Computed values

Ti2NbFe5B2 (P4/mbm, tetragonal) | DFT (r2SCAN) | titanium electric field gradient (V_zz): 0.84 ×10²¹ V/m² | Ti quadrupolar asymmetry parameter η_Q: 0.83 | absolute value of the nuclear quadrupole coupling constant of titanium: 5.00 MHz | highest NQR transition frequency for Ti: 0.992 MHz | niobium electric field gradient (V_zz): 0.39 ×10²¹ V/m² | Nb quadrupolar asymmetry parameter η_Q: 0.00
Ca2MgNi4As3 (P-4m2, tetragonal) | DFT (r2SCAN) | calcium electric field gradient (V_zz): 1.24 ×10²¹ V/m² | Ca quadrupolar asymmetry parameter η_Q: 0.75 | absolute value of the nuclear quadrupole coupling constant of calcium: 1.22 MHz | highest NQR transition frequency for Ca: 0.246 MHz | magnesium electric field gradient (V_zz): -0.10 ×10²¹ V/m² | Mg quadrupolar asymmetry parameter η_Q: 0.00
Ca3LaIn4 (R-3m, rhombohedral) | DFT (r2SCAN) | lanthanum electric field gradient (V_zz): -2.35 ×10²¹ V/m² | La quadrupolar asymmetry parameter η_Q: 0.00 | absolute value of the nuclear quadrupole coupling constant of lanthanum: 11.7 MHz | highest NQR transition frequency for La: 2.51 MHz
BaYTe2F (P4/mmm, tetragonal) | r²SCAN+rVV10 | tellurium electric field gradient (V_zz): 7.19 ×10²¹ V/m² | Te quadrupolar asymmetry parameter η_Q: 0.97 | fluorine electric field gradient (V_zz): 3.44 ×10²¹ V/m² | F quadrupolar asymmetry parameter η_Q: 0.00
HfRhP (Pnma) | DFT (r2SCAN) | hafnium electric field gradient (V_zz): -8.26 ×10²¹ V/m² | Hf quadrupolar asymmetry parameter η_Q: 0.06 | absolute value of the nuclear quadrupole coupling constant of hafnium: 673 MHz | highest NQR transition frequency for Hf: 144 MHz | rhodium electric field gradient (V_zz): -1.02 ×10²¹ V/m² | Rh quadrupolar asymmetry parameter η_Q: 0.69
RbLi2TaSe4 (Ama2, orthorhombic) | r²SCAN+rVV10 | rubidium electric field gradient (V_zz): -1.90 ×10²¹ V/m² | Rb quadrupolar asymmetry parameter η_Q: 0.99 | absolute value of the nuclear quadrupole coupling constant of rubidium: 6.12 MHz | highest NQR transition frequency for Rb: 3.52 MHz | tantalum electric field gradient (V_zz): -7.35 ×10²¹ V/m² | Ta quadrupolar asymmetry parameter η_Q: 0.58
ZrTi5N6 (C2/m, monoclinic) | DFT (r2SCAN) | zirconium electric field gradient (V_zz): -0.39 ×10²¹ V/m² | Zr quadrupolar asymmetry parameter η_Q: 0.39 | absolute value of the nuclear quadrupole coupling constant of zirconium: 1.65 MHz | highest NQR transition frequency for Zr: 0.481 MHz
Li2CaCdSb2 (Pmc21, orthorhombic) | DFT (r2SCAN) | calcium electric field gradient (V_zz): -0.52 ×10²¹ V/m² | Ca quadrupolar asymmetry parameter η_Q: 0.88 | absolute value of the nuclear quadrupole coupling constant of calcium: 0.512 MHz | highest NQR transition frequency for Ca: 0.101 MHz | cadmium electric field gradient (V_zz): 5.40 ×10²¹ V/m² | Cd quadrupolar asymmetry parameter η_Q: 0.85
Nb2FeB2 (P4/mbm) | DFT (r2SCAN) | boron electric field gradient (V_zz): 0.19 ×10²¹ V/m² | B quadrupolar asymmetry parameter η_Q: 0.52 | absolute value of the nuclear quadrupole coupling constant of boron: 0.188 MHz | highest NQR transition frequency for B: 0.098 MHz
Eu2Cr2O7 (C2/m) | r²SCAN+U | chromium electric field gradient (V_zz): 1.31 ×10²¹ V/m² | Cr quadrupolar asymmetry parameter η_Q: 0.34 | absolute value of the nuclear quadrupole coupling constant of chromium: 4.75 MHz | highest NQR transition frequency for Cr: 2.42 MHz
K2Ag2PuS4 (C2/m, monoclinic) | DFT (r2SCAN) | potassium electric field gradient (V_zz): -0.86 ×10²¹ V/m² | K quadrupolar asymmetry parameter η_Q: 0.01 | absolute value of the nuclear quadrupole coupling constant of potassium: 1.25 MHz | highest NQR transition frequency for K: 0.624 MHz | silver electric field gradient (V_zz): 1.36 ×10²¹ V/m² | Ag quadrupolar asymmetry parameter η_Q: 0.06
La2Mg6Ga3 (P-62m, hexagonal) | DFT (r2SCAN) | lanthanum electric field gradient (V_zz): -4.12 ×10²¹ V/m² | La quadrupolar asymmetry parameter η_Q: 0.00 | absolute value of the nuclear quadrupole coupling constant of lanthanum: 20.5 MHz | highest NQR transition frequency for La: 4.40 MHz | gallium electric field gradient (V_zz): -3.93 ×10²¹ V/m² | Ga quadrupolar asymmetry parameter η_Q: 0.51